DFT results

HSE06 hybrid DFT gives rhombohedral Ca3Sc(BO3)3 (space group R-3) a theoretical E_g (direct) of 6.38 eV.